Cl-loss channel forming CoClBr⁻ in DEA to gaseous CoCl2Br
functional: ωB97M-V//ωB97X-D3(BJ)
remark: not checked against measurements
minimum energy thermochemically required for the reaction at 0 K: -0.97 eV

single chromium adatom on a suspended hexagonal SiO2 bilayer without defects
functional: HSE06+rVV10 on r²SCAN+rVV10 geometries
remark: the same calculation in r2SCAN+rVV10 missed its lab check
E_bind at the most favourable binding site, free-atom reference, positive when bound: 0.12 eV
transition-state energy for penetration relative to the free atom: 0.53 eV

the Σ13 (431)[-111] symmetric tilt grain boundary in fcc Cu
functional: PBEsol
remark: not checked against measurements
W_sep: 2.96 J/m2

InGaZnO4 in a low-density amorphous state at 5.24 g/cm³, In atom (neighbours O at 2.10, 2.10, 2.11 and 2.15 Å; H at 1.85 Å; nearest metal Zn at 3.25 Å; 1.85 Å from the defect) at interstitial H (charge -1; as H on metal; nearest metals In at 1.9 Å, In at 2.1 Å, Ga at 3.1 Å, Zn at 3.3 Å and Zn at 3.5 Å)
functional: LAK on r²SCAN geometries
remark: such values missed their lab check, which had only other elements; a learned potential made the glass; usually not the lowest form at this charge
quadrupole coupling constant C_Q of ¹¹⁵In: 197 MHz
quadrupolar asymmetry parameter ηQ: 0.26

the reaction Al(CH3CH(CH2)CH3)2(acac)* → Al(CH3CH(CH2)CH3)2* + acac* on Al-terminated θ-CuAl2(001), acac: acetylacetonate
functional: harmonic transition-state theory on r²SCAN+rVV10//rev-vdW-DF2
remark: the same calculation in rev-vdW-DF2 missed its lab check on barriers; DFT didn't follow the whole path
decadic logarithm of the forward rate coefficient in s⁻¹ at 200 °C: -0.9
decadic logarithm of the forward rate coefficient in s⁻¹ at 300 °C: 1.8
decadic logarithm of the forward rate coefficient in s⁻¹ at 400 °C: 3.7
log10 of the reactive sticking probability at 300 °C: -1.6

wurtzite OZn (P63mc), interstitial C diffusion, path: the lowest for long-range travel within one plane, charge +4
functional: r2SCAN
remark: a rival form or path lies close; not checked against measurements
migration volume (positive if pressure raises the barrier): -2.5 Å^3
biaxial strain sensitivity of the activation energy for migration, (001) plane, tension positive: 56 meV/%
min. dE_m/dε over orientations (uniaxial stress ∥ [100], tensile ε > 0): 6 meV/%
highest change in migration barrier per unit tensile strain over all orientations, uniaxial stress along [100]: 19 meV/%

Ge (Fd-3m) with Pb on 1.56% of the Ge sites (6.8×10²⁰ cm⁻³), periodic array of neutral dopants, at the undoped r2SCAN lattice, no spin-orbit coupling, conduction band edge taken at L
functional: LAK on r²SCAN geometries
remark: not checked against measurements
theoretical band gap of the pristine host: 0.754 eV
theoretical energy gap between the highest occupied and lowest unoccupied bands of the doped cell on the k-point mesh: 0.681 eV

CSi (P63mc), Se occupying the Si lattice site at a (4,4)-type quadruple Shockley fault lying in the (0001) plane, 4H structure, Zhdanov indices listed towards the silicon face, 0 charge state, its cubic site in the unfaulted crystal taken as zero
functional: HSE06 on r²SCAN geometries (VASP)
remark: not checked against measurements; a lower structure may be missing
site energy E_site in hexagonal (ABA) stacking at a distance of 0.9 Å from the central plane of the fault in the anion-face direction: 0.208 eV
site energy at 1.6 Å from the fault center toward the cation face (cubic stacking): -0.039 eV

a 6-atom Co cluster on bare RuO2(110), lowest flat-lying form
functional: PBEsol
remark: the slab's magnetism may be an artefact
d_min(Co-Co) in the cluster: 2.23 Å
shortest interatomic distance to O in the surface: 1.86 Å
cluster charge by Bader (QTAIM) partitioning: 2.80 e
net Hirshfeld spin moment of the cluster: 11.8 μB
cluster adhesion energy referenced to the unrelaxed gas-phase cluster in its supported shape (positive means bound): 13.22 eV

diamond cubic Si (Fd-3m), N–Ge defect pair (N_Si–Ge_Si), charge 0, spin 1/2, about C3v symmetry, nucleus: N with 3 Si at 1.84 Å, part of the defect, 3.09 Å from the atom with the most spin
functional: HSE06
remark: sensitive to the k-mesh
¹⁴N A-tensor eigenvalue of smallest magnitude: 35.1 MHz
¹⁴N principal hyperfine coupling constant (middle by magnitude): 35.1 MHz
A(¹⁴N) principal value (largest in magnitude): 42.1 MHz
core spin-polarisation contribution to the ¹⁴N Fermi contact term: -1.66 MHz

MoSi2 (I4/mmm), freestanding 0.68-nm-thick (110)-oriented thin film, 3 atomic planes, ordered array of 5.6 H adatoms per nm² on the upper surface
functional: r2SCAN
adsorption height of H relative to the highest film atom: 1.68 Å
smallest H adatom–Mo nearest-neighbour separation: 1.75 Å

loss of one H atom from adsorbed CH3CH2C(O)CCCHCHCH to the Mo(321) surface, leaving CH3CH2C(O)CCCHCHC* and H*
functional: harmonic transition-state theory on optB88-vdW//rev-vdW-DF2
remark: the same calculation in rev-vdW-DF2 missed its lab check on barriers
decadic logarithm of the forward rate coefficient in s⁻¹ at 200 °C: 7.0
decadic logarithm of the forward rate coefficient in s⁻¹ at 300 °C: 8.1
decadic logarithm of the forward rate coefficient in s⁻¹ at 400 °C: 8.8
base-10 logarithm of the per-site reverse rate constant in s⁻¹ at 300 °C and unit coverages: 2.4

W_Ta in Ta(110) (site depth 2.2 Å)
functional: rev-vdW-DF2
remark: this method missed its lab check on pure metals
W-for-Ta substitution energy vs. solid tungsten and tantalum: -0.15 eV
seg. energy (ref. like site at depth 4.6 Å, negative favors this site): 0.06 eV

aqueous oxidation of the Si-Si bond of Si(OSiH3)(SiH3)(OH)-SiH3 (a cluster model of silicon with oxygen) by peracetic acid, concerted oxidation pathway, an alternative to the lowest one located, 3 additional explicit waters, etchant concentration 1 mol/L
functional: ωB97M-V/C-PCM//B3LYP-D4
remark: this method missed its lab check
Δ‡G at 25 °C (greatest increase from the reactants or any preceding local minimum): 99.8 kJ/mol

amorphous Al2O3 surface model (OH coverage = 7.2 nm⁻²), band of the rock of CH3 bonded to Si (mixed with the antisymmetric Si-C stretch of CH3 bonded to Si; the lower in wavenumber of 2 such; 2 modes per cell) at the reacting site after the step O-H* + SiMe3(NMe2) → O-SiMe3* + HNMe2, A_cell = 1.1 nm²
functional: rev-vdW-DF2
remark: not checked against measurements; one small patch, and a learned potential made the glass; the product may have lower forms
absolute IR intensity A per cell (E-field perpendicular to the surface): 11 km/mol

amorphous HfO2 film surface with an areal OH density of 6.7/nm², reaction OH* + ethanedithiol → C2H5S2* + H2O (ethanedithiol = 1,2-ethanedithiol), slab cell with a surface area of 1.19 nm²
functional: optB88-vdW//r²SCAN+rVV10
remark: r2SCAN+rVV10 missed its lab check on barriers; a lower path may exist; one patch of a glass that a learned potential made
reaction barrier from the adsorbed state: 0.61 eV
ΔETS (vs. separated reactants): -0.67 eV